First-principles data

At the MACE-MPA-0 (machine-learned potential) level, hexagonal GaTe (P63/mmc) (remark: doubtful: it includes the strain energy of another functional's geometry) shows a formation enthalpy of -0.39 eV/atom. Experimentally, GaTe (C2/m) has a formation enthalpy of -78 kJ/mol, or -0.40421 eV/atom (298 K, calorimetry).
According to DFT (LDA), 3R-MoSSe has a formation enthalpy of -0.89 eV/atom.
According to DFT (PBEsol), iron sesquioxide (R-3c, #167) has a formation enthalpy of -1.32 eV/atom. In experiments on Fe2O3 (hematite, R-3c), the formation enthalpy is -196.8 kcal/mol (298 K).
According to MACE-MPA-0 (machine-learned potential), ScNbAlGaSb2 (Cm, #8) has a formation enthalpy of -0.29 eV/atom.
At the DFT (r2SCAN) level, W3Cr2MoN6 (R3) shows a formation enthalpy of -0.36 eV/atom.
At the PW91 level, an isolated sheet of NiSnBr6 (R3, #146) (thickness 1 layer) (remark: doubtful: it includes the strain energy of another functional's geometry) shows a formation enthalpy of -0.68 eV/atom.
According to PBE+D3(BJ), an isolated sheet of gamma-gallium monoselenide (R3m, #160) (thickness 1 layer) has a formation enthalpy of -0.51 eV/atom.
At the DFT (PBEsol) level, Cs2SnBrClI4 (I4mm, #107) shows a formation enthalpy of -1.24 eV/atom.
At the PET-OMAD-S (machine-learned potential) level, vacancy-ordered double perovskite cesium hexachlorotellurate(IV) shows a formation enthalpy of -1.37 eV/atom.
At the DFT (PBE) level, SnGeSb2Se5 (Cm, #8) shows a formation enthalpy of -0.26 eV/atom.
At the DFT (PBE) level, PdTeS (Pca2_1, #29) (remark: doubtful: it includes the strain energy of another functional's geometry) shows a formation enthalpy of -0.19 eV/atom.
According to SevenNet-l3i5 (machine-learned potential), TiV3CoPd3Si4 (Pm, #6) has a formation enthalpy of -0.60 eV/atom.
At the MACE-MPA-0 (machine-learned potential) level, NiAl4 (I4/m, #87) shows a formation enthalpy of -0.16 eV/atom.
According to MACE-MPA-0 (machine-learned potential), TiNbO4 (P-42_1m, #113) has a formation enthalpy of -2.88 eV/atom.
According to PBE+D3(BJ), lithium indium ditelluride (P3m1, #156) (remark: doubtful: it includes the strain energy of another functional's geometry) has a formation enthalpy of -0.51 eV/atom.
According to DFT (PBE), ordered GeS0.2Te0.8 (Cm, #8) has a formation enthalpy of -0.11 eV/atom.
According to PET-MAD-S 1.6+D3(BJ) (machine-learned potential), Hf3SnZr4S16 (C2/m, #12) has a formation enthalpy of -1.72 eV/atom.
According to revTPSS, Ga5AlP6 (Cm, #8) (remark: doubtful: it includes the strain energy of another functional's geometry) has a formation enthalpy of -0.40 eV/atom.
According to r²SCAN+D3(BJ), TaVO5 (P2/m) (remark: doubtful: it relaxed to a cell whose proportions differ from the given one's by over 8%) has a formation enthalpy of -2.64 eV/atom.
At the MACE-MPA-0 (machine-learned potential) level, Na3AgGe2S6 (P1, #1) shows a formation enthalpy of -0.68 eV/atom.
At the MACE-MPA-0 (machine-learned potential) level, an isolated sheet of 3R-niobium(IV) sulfide (thickness 1 layer) (remark: doubtful: it includes the strain energy of another functional's geometry) shows a formation enthalpy of -1.02 eV/atom.
At the PET-MAD-S 1.6 (machine-learned potential) level, Na3Pb2 (Cmmm, #65) shows a formation enthalpy of -0.19 eV/atom.
At the SevenNet-l3i5 (machine-learned potential) level, NiIr3 (Pm-3m) shows a formation enthalpy of 0.02 eV/atom.
According to DFT (PBEsol), Zr3Cu4Si2 (P-62m, #189) has a formation enthalpy of -0.59 eV/atom.
According to DFT (PBE), GaInO3 (Cm, #8) has a formation enthalpy of -1.59 eV/atom.
According to DFT (PBE), Co2Ni3Cu (Cm) has a formation enthalpy of 0.04 eV/atom.
At the DFT (PBE) level, ZrTaMo (Cmmm, #65) shows a formation enthalpy of 0.08 eV/atom.
At the DFT (PBEsol) level, Ru2PAs (Pmn21) shows a formation enthalpy of -0.44 eV/atom.
At the revTPSS level, rubidium hexaiodostannate(IV) (Fm-3m, #225) shows a formation enthalpy of -1.04 eV/atom.
According to DFT (r2SCAN), InAlO3 (R3c, #161) (remark: doubtful: it includes the strain energy of another functional's geometry) has a formation enthalpy of -2.56 eV/atom.
At the r²SCAN+D3(BJ)-ATM level, ordered Mg0.5Zn1.5Sn0.5Si0.5O4 (R3m, #160) shows a formation enthalpy of -2.11 eV/atom.
At the DFT (PBE) level, β-quartz germanium oxide (P6_222, #180) (remark: doubtful: it includes the strain energy of another functional's geometry) shows a formation enthalpy of -1.30 eV/atom. When GeO2 (phase not stated) is measured, the formation enthalpy is -551 kJ/mol (298 K).